First-principles data

bare AlN(10-10) surface, surface Al atom (bonded to 3 N, and to N of the adsorbate; level with the adsorbate-free surface's top heavy atom; one of 2 alike) beside the adsorbed product of the step N2H4 → NHNH2* + H* (N2H4 dissociates at a bond to H), 1.08 nm⁻² coverage
functional: PBEsol ΔSCF on r²SCAN+rVV10 geometries
remark: its lab check passed, but had no case like this; the product may have lower forms
Al 2p3/2 BE shift from the substrate signal: 0.28 eV

Al (space group Fm-3m), He bound to a monovacancy, p(He) = 1 bar, vacancies in thermal equilibrium, compound formation neglected
functional: RPBE on rescaled r²SCAN geometries
remark: not checked against measurements
base-10 logarithm of the solid solubility of helium at 100 °C in atoms per matrix atom: -29.6
base-10 logarithm of the solid solubility of helium at 400 °C in atoms per matrix atom: -19.1
base-10 logarithm of the solid solubility of helium at 800 °C in atoms per matrix atom: -14.1

a-GaZnO (Ga:Zn = 1:1), Ga atom (bonded to 4 O; 3.83 Å from the defect) at an O vacancy holding one H (charge +1; as H on metal; the missing O was bonded to 1 Ga and 3 Zn; nearest metals Zn at 1.9 Å, Zn at 1.9 Å, Ga at 2.0 Å, Zn at 2.4 Å and Zn at 3.7 Å)
functional: LAK on r²SCAN geometries
remark: such values missed their lab check; a learned potential made the glass
nuclear quadrupole coupling constant C_Q of ⁷¹Ga: -14.2 MHz

hexagonal GaN, Zn_{Ga}-Fe_{Ga}, charge -1, spin 5/2, about Cs symmetry, nucleus: Ga with 4 N at 1.94 to 1.95 Å, 3.19 Å from the atom with the most spin, mean of 2 alike, the lower in isotropic coupling's size of 2 such
functional: r²SCAN on HSE06 geometries
⁶⁹Ga nuclear quadrupole coupling eQV_zz/h: -1.88 MHz
net spin within the atom's Voronoi cell: 0.009 electrons

surface reaction Hf(NH2)F3(ads) + H(ads) → Hf(NH2)F2(ads) + HF(ads) on Hf/N-terminated HfN(100)
functional: RPBE//rev-vdW-DF2
remark: a lower path, on which other bonds change too, may exist; freeing the products takes more than this barrier; a much lower path may exist; the saddle is mainly another motion than the bond's breaking; a reactant or product has no intact minimum
activation energy relative to the separately adsorbed reactants: 2.88 eV

fluorinated α-Al2O3(0001) with 15.3 F/nm², ligand transfer F* + Si(CH3)3(OCH3) → OCH3* + SiF(CH3)3, which hands OCH3 to a top Al atom (originally bonded to 3 O and 3 F), surface unit cell of 1.37 nm²
functional: ωB97M-V//r²SCAN+rVV10
remark: not checked against measurements; a surface atom is also pulled from its site; the product has a lower form
overall reaction energy, separated reactants to separated products: 2.44 eV
E_des(product): 1.16 eV

a-GaZnO (Ga:Zn = 2:1), O atom (neighbours Ga at 1.81 Å (which has 4 O), Ga at 1.83 Å (4 O), Zn at 2.05 Å (5 O)), no defects, quench #2, broadening = 1 eV, energy calibrated to expt. ZnO peak
functional: r²SCAN with half a core hole
remark: not checked against measurements; a learned potential made the glass
maximum cross-section σ_max of the 1st of 2 O K-edge absorption peaks: 1.16 Mb
O K-edge XAS peak cross-section (peak 2 of 2): 0.93 Mb

reaction NiCl2* + Si* → NiCl* + SiCl* on Ni-terminated δ-Ni2Si(100) (axes b < a < c) precovered with 13.4 Si per nm², 1.05 nm² surface supercell
functional: r²SCAN+rVV10//rev-vdW-DF2
remark: the same calculation in rev-vdW-DF2 missed its lab check on clean surfaces' barriers; the surface itself rearranges; it may split as it lands; the barrier may be too low, as DFT didn't follow the whole path
activation energy relative to the separately adsorbed reactants: 0.36 eV

bare RuAl(110) surface, ordered monolayer of the phosphonic acid C8H19O3P (R-PO(OH)2 → RPO3* + H2, R = octyl)
functional: r²SCAN+rVV10 on rev-vdW-DF2 geometries
remark: this kind of calculation missed its lab check; r2SCAN+rVV10's magnetism here may be an artefact; at one density or more, the molecules pull a cation off the surface, and may etch it
surface density that minimises the energy per molecule, of the two values 3.19 and 3.99: 3.19 molecules/nm²

O diffusion along the Σ7 (0001) twist grain boundary in hcp Ru
functional: PBEsol
remark: the same calculation in r2SCAN missed its lab check
activation energy for diffusion along [3-1-20] (including any defect formation energy): 1.39 eV
activation energy for diffusion along [-15-40] (including any defect formation energy): 1.39 eV
minimum activation energy over directions, referenced to bulk diffusion: 0.36 eV
minimum Qgb plus segregation energy, relative to lattice diffusion: -0.96 eV

ZrB2 (zirconium boride) (space group P6/mmm), point defect In_{B}
functional: PBEsol on r²SCAN geometries
remark: not checked against measurements; may not be converged with the cell's size
solution energy of In relative to bulk In and bulk B: 6.60 eV

dissociation of adsorbed HCOOH to adsorbed HCO and OH on the Mo(110) surface with CO preadsorbed at a coverage of 7.1 nm⁻², 1.12 nm² surface supercell
functional: optB88-vdW//rev-vdW-DF2
remark: the same calculation in rev-vdW-DF2 missed its lab check on clean surfaces' barriers; any barrier to entering the layer is left out
transition-state energy relative to the gas-phase reactant: -1.25 eV